DFT results

At the B2GP-PLYP-D3(BJ)//ωB97X-D3(BJ) level, the reaction Mn(SiH3)(CO)4(g) + e⁻ → Mn(CO)4⁺(g) + SiH3(g) + 2e⁻ (remark: not checked against measurements; a ground state's spin is unsure) shows a thermochemical threshold energy at 0 K of 10.77 eV.
At the r2SCAN meta-GGA level, iridium diffusion via vacancies in tetragonal NbAl3 [No. 139] (substitutional on the Al site, paired with an Al vacancy, chemical potentials limited by the elemental phases or spontaneous vacancy formation, competing compounds neglected) (remark: this method missed its lab check; diffusion in real samples may be far faster) shows an activation energy of diffusion with equilibrium vacancies (Nb-rich) of 3.71 eV and an activation energy of diffusion with equilibrium vacancies (Al-rich) of 4.35 eV.
At the RPBE level, hexagonal Ti2AlC [No. 194] (MAX-phase structure under uniaxial tensile stress along [2-1-10], lateral and shear stresses relaxed to zero) shows a true tensile stress (at 15% tensile strain) of 26.7 GPa, a true tensile stress (at 17.5% tensile strain) of 28.7 GPa, a true tensile stress (at 20% tensile strain) of 29.8 GPa, a true tensile stress (at 21.2% tensile strain) of 29.7 GPa and a true tensile stress (at 22.5% tensile strain) of 28.6 GPa.
According to PBEsol ΔSCF on r2SCAN+rVV10 geometries, a Ru atom (in a molecule with no bond to the surface; bonded to 10 C) of intact adsorbed Ru(EtCp)2 on OH-terminated amorphous HfO2 (6.7 OH nm⁻²) (adsorbate coverage of 0.84 per nm²) (remark: not checked against measurements; one small patch, and a learned potential made the glass; less sure for a transition metal in a compound) has a core-level Ru 3d5/2 binding-energy shift (relative to Ru bonded to 10 C in gaseous Ru(EtCp)2) of -0.65 eV.
At the RPBE//rev-vdW-DF2 level, adsorbed CHNH2 → adsorbed CNH2 + adsorbed H on θ-CuAl2(101) with Al/Cu termination (remark: not checked against measurements) shows a reaction energy (each species adsorbed separately) of 0.68 eV.
According to r2SCAN+rVV10, the reaction Si-O + CH3OH → Si-OCH3 + H-O of one molecule with one Si-O bond in porous organosilicate glass (SiCOH) with two methyl groups to three Si (modelled as Si27C18O45H54) (at one 1.64 Å bond picked for a low transition state, with the attacked Si bonded to 3 O and 1 C, and the leaving O to 2 Si at an angle of 128° to the bond, with the molecule beside it, before it reacts) (remark: the glass is a bond-switching model) has a distance from the attacked Si to the leaving O of 1.65 Å, a distance from the attacked Si to the molecule's O of 4.23 Å, a distance from the molecule's O to the transferred H of 0.97 Å and a distance from the leaving O to the transferred H of 4.10 Å.
At the HSE06 on r2SCAN geometries level, an O atom (bonded to 2 In and 2 Zn; 3.62 Å from the defect) at an O vacancy (charge 0; the missing O was bonded to 2 In and 1 Zn; nearest metals In at 1.7 Å, In at 2.2 Å, Zn at 2.4 Å, In at 3.0 Å and In at 3.1 Å) in a-In–Ga–Zn–O with cation ratio In:Ga:Zn = 2:1:3 (remark: such values missed their lab check; a learned potential made the glass) shows a quadrupole coupling C_Q of ¹⁷O of 3.11 MHz.
According to DD-PBE0 on HSE06 geometries, the lithium-iron pair (LiGa–FeGa) in wurtzite GaN [No. 186] (charge -1, spin 3, about Cs symmetry, nucleus: N with 3 Ga at 1.94 to 1.95 Å, 3.31 Å from the atom with the most spin) (remark: a state with opposed spins is lower; not HSE06's ground state) has an isotropic ¹⁴N hyperfine coupling a of 4.32 MHz, an axial ¹⁴N hyperfine coupling b (A∥ = a + 2b) of 5.83 MHz, a quadrupole coupling eQVzz/h of ¹⁴N of 4.07 MHz and a net spin on the atom (in its Voronoi cell) of 0.758 electrons.
At the ωB97M-V//ωB97X-D3(BJ) level, the homogeneous gas-phase protolytic reaction between MoO2(NH2)Cl and NH3 producing MoO2(NH2)2 and HCl shows a Eckart tunneling factor at the highest transition state (100 °C) of 1, a Eckart tunneling factor at the highest transition state (200 °C) of 0.99, a Eckart tunneling factor at the highest transition state (300 °C) of 0.98 and a Eckart tunneling factor at the highest transition state (400 °C) of 0.98.
At the r2SCAN meta-GGA level, an O atom (bonded to 4 In; 2.97 Å from the defect) at an O vacancy (charge +2; the missing O was bonded to 4 In; nearest metals In at 2.2 Å, In at 2.4 Å, In at 2.7 Å, In at 2.8 Å and In at 3.5 Å) in amorphous In-Ga-Zn oxide (In:Ga:Zn = 10:1:1) (remark: not checked against measurements; a learned potential made the glass; without the cell's charged background, about 0.2 eV higher per unit of positive charge; with the core hole its sign may differ) shows an initial-state O 1s binding-energy shift (relative to its element's mean in the defect-free film) of 0.69 eV and an initial-state O 1s binding-energy shift (relative to the same atom without the defect) of 0.39 eV.
At the RPBE on rescaled rev-vdW-DF2 geometries level, hydrogen replacing one silicon atom in the outermost layer of the (210) surface of TiSi terminated by silicon and titanium (axes b < c < a, H sits at the side of the vacancy, whose formation is included) (remark: the same calculation in rev-vdW-DF2 missed its lab check on pure metals) shows a substitution energy (H taken from gaseous ½ H2, Si returned to solid Si) of 1.66 eV and a segregation energy (from the like site 5.0 Å deep, negative if this site is favored) of -0.21 eV.
At the HSE06-D3(BJ)//r2SCAN+rVV10 level, the etch step (*N)3SiF + FNO(g) → (*N)2SiF2 + *N(NO) (FNO breaking the Si-N back bond) on amorphous Si3N4 with 4.3 F and 4.3 NH per nm² (at the Si that starts bonded to F at 1.58, N at 1.73, N at 1.77 and N at 1.80 Å, whose 1.77 Å bond breaks, 1.16 nm² cell) (remark: its edge-sharing tetrahedra may be unusually reactive; one patch of a glass that a learned potential made; one site of one small amorphous model; the surface is metastable, as it has a lower form) shows a calculated gap of the thin slab with its surface states (with the products adsorbed) of 4.31 eV.